DFT results

trigonal Cu2Ni3Pt (No. 164) / optB88-vdW (remark: doubtful: it includes the strain energy of another functional's geometry) / formation energy: 0.0 eV/atom
tetragonal ordered Ba0.5Sr0.5AuSF (No. 99) / HSE06 / formation energy: -2.0 eV/atom
hexagonal GaNb3C2 (No. 194) / r2SCAN / formation energy: -0.7 eV/atom
monoclinic MoPtSe4 (No. 12) / SCAN (remark: doubtful: it includes the strain energy of another functional's geometry) / formation energy: -0.3 eV/atom
rhombohedral AuPdPt2Mg4 (No. 166) / PET-OMat-S (machine-learned potential) / formation energy: -0.8 eV/atom
tetragonal TaHfGe (No. 129) / r2SCAN / formation energy: -0.6 eV/atom
monoclinic ordered Cd0.8Hg0.2S0.4Te0.6 (No. 8) / LAK (remark: doubtful: it includes the strain energy of another functional's geometry) / formation energy: -0.6 eV/atom
ScHf2N3 (P-3m1) / PET-OMAD-S (machine-learned potential) / formation energy: -2.1 eV/atom
In4GaScSb6 (Pmm2) / vdW-DF (remark: doubtful: it includes the strain energy of another functional's geometry) / formation energy: -0.2 eV/atom
bixbyite manganese sesquioxide (No. 206) / PBEsol / formation energy: -1.6 eV/atom [experiment: formation enthalpy -958 kJ/mol (cubic, 298 K)]
Fr3RbK2Bi2 (P3m1) / r2SCAN / formation energy: -0.5 eV/atom
CaZn (Pm-3m) / r2SCAN / formation energy: -0.2 eV/atom
monoclinic Al2NiCu4Ag (No. 6) / PBEsol / formation energy: -0.2 eV/atom
orthorhombic PtNiMo5Ti (No. 25) / r2SCAN+rVV10 (remark: doubtful: it includes the strain energy of another functional's geometry) / formation energy: -0.1 eV/atom
orthorhombic Pt3Se (No. 63) / AM05 (remark: doubtful: it includes the strain energy of another functional's geometry) / formation energy: 0.1 eV/atom
GaInO3 (Cmcm) / r2SCAN (remark: doubtful: it includes the strain energy of another functional's geometry) / formation energy: -1.8 eV/atom